DFT results

With r²SCAN, we obtain for Zn$_\text{Cu}$ in hexagonal CuGeLa$_{3}$S$_{7}$ (space group P6$_{3}$) (on 1 of 4 sublattice sites) an a-axis lattice constant of 10.40 Å, a lattice parameter c of 5.898 Å, a doped-site bond distance d$_{avg}$, averaged over the 3 nearest neighbours of 2.271 Å and a change in cell volume per atom of 0.321 %. With HSE06, we obtain for the (010) surface of monoclinic AlGa$_{2}$P$_{3}$ (space group Cc) (thickness t = 17.3 Å) an avg. NN distance r$_{NN}$ of 2.352 Å, an extent of the slab's atomic coordinates along the surface normal of 15.86 Å and a shortest interatomic distance d$_{min}$ of 2.319 Å. Calculations on CaPd2PAs (space group I4mm) with PBEsol yield a mean density of states in a window of roughly ±0.4 eV centred on E$_{F}$ of 0.398 states/eV per atom. With r2SCAN+SOC, we obtain for Sn$_\text{P}$ in rhombohedral Ag$_{2}$Li$_{2}$P$_{2}$Sr (space group R-3m) (on 1 of 8 sublattice sites) a substitutional energy of 1.51 eV. With MACE-MPA-0 (machine-learned potential), we obtain for monoclinic Cu$_{2}$HfSe$_{3}$ (space group C2/m) a lowest ω$_{opt}$(Γ) (< 0 if imaginary) of 42.55 cm-1. With r²SCAN, we obtain for trigonal Ge$_{2}$K$_{2}$O$_{7}$Sr$_{2}$ (space group P-3) (remark: doubtful) a directionally averaged hole effective mass (harmonic mean) of 4.120 m₀. With PBEsol, we obtain for Ir$_\text{Ru}$ in tetragonal AlNbNiRu (space group I-4m2) (on 1 of 8 sublattice sites) a substitutional energy of -0.43 eV. With SevenNet-l3i5 (machine-learned potential), we obtain for orthorhombic Al$_{6}$CuRh$_{5}$ (space group Immm) (remark: without LO-TO splitting) a highest-frequency Γ mode without LO–TO splitting of 338 cm-1. Calculations on orthorhombic AgBr$_{3}$ClRb$_{2}$ (space group Amm2) with BEEF-vdW yield a B$_{0}$ of 10 GPa. Calculations on Va$_\text{Te}$[0] (site 1 of 4) in trigonal Mo$_{2}$Se$_{2}$Te$_{4}$Ti (space group P3m1) (36-atom supercell) with B1WC yield a theoretical max. energy gap near E$_{F}$ of 0.439 eV, a theoretical occupied-unoccupied gap of 0.439 eV, a total spin moment per cell of 0.000 μB and a highest spin moment of any atom of 0.059 μB. Calculations on the (100) surface of orthorhombic PdRb$_{2}$SSe (space group Cmc2$_{1}$) (thickness t = 3.7 Å) with HISS yield a theoretical electronic band gap of 1.85 eV. With EV93, we obtain for a nanosheet of monoclinic BrRhTe (space group P2$_{1}$/m) (layer count 2) (remark: doubtful) a directionally averaged hole effective mass (harmonic mean) of 0.322 m₀. Calculations on a (101) film of Hf3Si2 (about 8 Å thick) with r²SCAN yield a mean density of states in a window of roughly ±0.2 eV centred on E$_{F}$ of 0.730 states/eV per atom. With HSE06, we obtain for Hg$_\text{Ga}$ (next to 3 Pd, 2 Pt and 6 Ti) in hexagonal Ga$_{2}$PdPtTi$_{2}$ (space group P-6m2) (25% Hg doping) a mean density of states in a window of roughly ±0.4 eV centred on E$_{F}$ of 0.451 states/eV per atom. Calculations on the (010) surface of monoclinic BaBiCuSe$_{3}$ (space group P2$_{1}$/m) (thickness t = 4.2 Å) with N12 (remark: doubtful: it includes the strain energy of another functional's geometry) yield a surface formation energy of 0.28 J m⁻². With PBE0@PBE, we obtain for the (11-20) surface of rhombohedral InNaSe$_{2}$ (space group R-3m) (thickness t = 7.9 Å) an ionisation energy of 6.37 eV. Calculations on the (110) surface of tetragonal ordered Mg$_{0.5}$Hg$_{0.5}$Te (space group I-42d) (thickness t = 9.1 Å) with HSE06 yield a theoretical E$_{g}$^dir of 2.204 eV. With SOGGA, we obtain for the (11-20) surface of CsYCdBr6 (space group P312) (14.3 Å film) an ionisation energy of 6.75 eV. With r²SCAN, we obtain for the (100) surface of Mg2ZnN2 (space group I4/mmm) (6.3 Å film) a surface formation energy of 1.67 J m⁻². With r2SCAN+SOC, we obtain for Zn$_\text{Ga}$ in trigonal GaLaPd (space group P31m) (on 1 of 9 sublattice sites) a mean density of states in a window of roughly ±0.4 eV centred on E$_{F}$ of 0.598 states/eV per atom. With HSE06, we obtain for orthorhombic AuLa$_{4}$Pt$_{3}$ (space group Pmm2) a mean density of states in a window of roughly ±0.4 eV centred on E$_{F}$ of 0.655 states/eV per atom. With SOGGA11, we obtain for Si$_\text{Ga}$ (site 5 of 5) in trigonal AlAs$_{3}$Ga$_{5}$N$_{3}$ (space group P3m1) (on 1 of 15 sublattice sites) a substitutional energy of -0.09 eV. With r2SCAN+D3(BJ), we obtain for Pd10Sn2Te3Se (space group Amm2) a theoretical electronic band gap of 0.00 eV. Calculations on orthorhombic Ge$_{5}$Y$_{2}$ (space group Pmmn) with PET-OMat-S (machine-learned potential) yield a formation enthalpy of -0.53 eV atom⁻¹.